Calculated properties

Calculations on GaAs0.5625P0.4375/GaAs on GaAs0.9375Sb0.0625(001) with HSE06+SOC yield a conduction band offset of GaAs with respect to GaAs0.5625P0.4375 of -0.243 eV, a valence band offset of GaAs0.5625P0.4375 with respect to GaAs of -0.112 eV, a calculated energy gap of GaAs0.5625P0.4375 of 1.590 eV and a calculated energy gap of GaAs of 1.235 eV.
With r2SCAN+rVV10 with HSE06 band edges, we obtain for cubic MnS(100) deposited on cubic SrTe(100) a valence band offset of MnS with respect to SrTe of -0.24 eV and a conduction band offset of MnS with respect to SrTe of 0.39 eV.
Calculations on cubic ZnS(100) on a cubic CuCl(100) substrate, lattice match 2 with r2SCAN+rVV10 yield an interface separation work (W_sep) of 1.66 J/m², a smallest atom-to-atom distance between the two slabs of 2.18 Å and an interface dipole of 0.37 eV.
Calculations on BAs(001) with a VSi2 overlayer with r2SCAN with HSE06 band edges (remark: this method failed a lab check: a barrier's change between two contacts on one III–V crystal; this method failed a lab check: a barrier's change between two nitrides or other such compounds on Si or Ge) yield an n-type Schottky barrier of 1.28 eV and a p-type Schottky barrier of 0.49 eV.